1. CoAgCu2Al6 (P3m1), +6.75% shear strain between [1-100] and [11-20]: DFT (PBEsol) mean nearest-neighbour (NN) spacing 2.408 Å, distance from aluminum to the closest atom in its first coordination shell 2.348 Å, d_max from Al to its first coordination shell 3.148 Å
2. K2PbCdCl6 (P4/mmm): DFT (PBEsol) lowest zone-center optical phonon frequency (negative if imaginary) -62.96 1/cm